According to r²SCAN, CsSc4S6 in P21/m has a ΔE vs. competing phases of 12 meV atom⁻¹ and an electronic density of states at the Fermi level N(E$_F$) of 0.29 per eV per atom.
According to r²SCAN, Li7MgGa3Al4O15 in C2/m has a ΔE vs. competing phases of 32 meV atom⁻¹ and an E$_{coh}$ of 5.24 eV/atom.
At the r²SCAN level, NiPd$_3$ in No. 129 shows a ΔE vs. competing phases of 27 meV atom⁻¹ and an electronic density of states at the Fermi level N(E$_F$) of 1.06 per eV per atom.
According to r²SCAN, Al$_4$KNb$_4$O$_{24}$Sr$_7$ in No. 215 has a ΔE vs. competing phases of 21 meV atom⁻¹ and an electronic density of states at the Fermi level N(E$_F$) of 0.31 per eV per atom.
According to r²SCAN+U, Ca6VMo5O24 in P-1 has a ΔE vs. competing phases of 31 meV atom⁻¹.
According to r²SCAN, As$_4$CsIr$_4$LaRu$_4$Si$_4$Sr$_2$ in No. 99 has a ΔE vs. competing phases of 52 meV atom⁻¹, an E$_{coh}$ of 5.41 eV/atom and an electronic density of states at the Fermi level N(E$_F$) of 0.56 per eV per atom.
According to r²SCAN+rVV10, KNbTe$_2$ in No. 194 (remark: with spin-orbit coupling) has a ΔE vs. competing phases of 31 meV atom⁻¹.
At the r²SCAN+rVV10 level, BiLaO in No. 129 shows a ΔE vs. competing phases of 32 meV atom⁻¹ and an electronic density of states at the Fermi level N(E$_F$) of 0.15 per eV per atom.
At the r²SCAN level, LiO$_6$SbY$_2$ in No. 14 shows a ΔE vs. competing phases of 27 meV atom⁻¹.
According to r²SCAN, SeSi$_5$Zr$_4$ in No. 63 has a ΔE vs. competing phases of 9 meV atom⁻¹ and an electronic density of states at the Fermi level N(E$_F$) of 0.27 per eV per atom.
According to r²SCAN+rVV10, IrMo$_2$Nb$_3$Te$_8$ in No. 1 has a ΔE vs. competing phases of 55 meV atom⁻¹ and an electronic density of states at the Fermi level N(E$_F$) of 0.26 per eV per atom.
According to r²SCAN, BiLu$_3$S$_6$ in No. 206 (remark: with spin-orbit coupling) has a ΔE vs. competing phases of 35 meV atom⁻¹.
At the r²SCAN level, LaIrIn in P-62m shows a ΔE vs. competing phases of 5 meV atom⁻¹.
At the r²SCAN+U+rVV10 level, CuReO$_4$ (copper(I) perrhenate) in No. 14 shows a ΔE vs. competing phases of 31 meV atom⁻¹.
According to r²SCAN, BPt$_2$ in No. 58 has a ΔE vs. competing phases of -42 meV atom⁻¹, an E$_{coh}$ of 6.14 eV/atom and an electronic density of states at the Fermi level N(E$_F$) of 0.20 per eV per atom.
At the r²SCAN level, GaInMn$_2$Ni$_4$ in No. 123 shows a ΔE vs. competing phases of 23 meV atom⁻¹ and an electronic density of states at the Fermi level N(E$_F$) of 0.41 per eV per atom.
At the r²SCAN+rVV10 level, InK$_2$Pt$_2$ in No. 164 (remark: with spin-orbit coupling) shows a ΔE vs. competing phases of 94 meV atom⁻¹.
According to r²SCAN, CuIn$_{36}$NaNi$_{17}$Sn$_5$ in No. 1 has a ΔE vs. competing phases of 28 meV atom⁻¹ and an electronic density of states at the Fermi level N(E$_F$) of 0.19 per eV per atom.
At the r²SCAN level, As$_2$CuF$_2$GaLa$_4$ in No. 194 shows a ΔE vs. competing phases of 32 meV atom⁻¹ and an electronic density of states at the Fermi level N(E$_F$) of 0.36 per eV per atom.
According to r²SCAN, O$_{16}$V$_{13}$ in No. 217 has a ΔE vs. competing phases of 6 meV atom⁻¹ and an electronic density of states at the Fermi level N(E$_F$) of 0.27 per eV per atom.
According to r²SCAN+rVV10, Zn2SnSiN4 in Pna21 has a ΔE vs. competing phases of 34 meV atom⁻¹ and an E$_{coh}$ of 4.41 eV/atom.
According to r²SCAN+rVV10, Cd2Al4Cr3Te12 in C2/m has a ΔE vs. competing phases of 19 meV atom⁻¹ and an electronic density of states at the Fermi level N(E$_F$) of 0.34 per eV per atom.
According to r²SCAN, Al4V7O16 in R-3m has a ΔE vs. competing phases of 43 meV atom⁻¹.
At the HSE level, rhombohedral AlBiO$_3$ (remark: with spin-orbit coupling) shows a ΔE vs. competing phases of 80 meV atom⁻¹.
According to r²SCAN, Rh2Pd6Zn6Te in P4mm has a ΔE vs. competing phases of 53 meV atom⁻¹.
At the r²SCAN+rVV10 level, FNaSrTe in No. 129 shows a ΔE vs. competing phases of 53 meV atom⁻¹.
At the r²SCAN level, GaIr$_3$Mn$_2$ in No. 123 (remark: with spin-orbit coupling) shows a ΔE vs. competing phases of 51 meV atom⁻¹.
At the r²SCAN+rVV10 level, Be2GaAlSbAsTe2 in R3m shows a ΔE vs. competing phases of 53 meV atom⁻¹.
According to r²SCAN, CuHgTi$_2$ in No. 99 has a ΔE vs. competing phases of 13 meV atom⁻¹ and an electronic density of states at the Fermi level N(E$_F$) of 0.47 per eV per atom.
At the r²SCAN+rVV10 level, Ba$_5$CsNbSb$_{24}$Ti$_{17}$ in No. 42 shows a ΔE vs. competing phases of 3 meV atom⁻¹.
According to r²SCAN+rVV10, Ge$_{34}$Sb$_5$ in No. 2 has a ΔE vs. competing phases of 62 meV atom⁻¹ and an electronic density of states at the Fermi level N(E$_F$) of 0.11 per eV per atom.
According to r²SCAN, LiTa3Os4 in I4/mmm has a ΔE vs. competing phases of -43 meV atom⁻¹ and an electronic density of states at the Fermi level N(E$_F$) of 0.13 per eV per atom.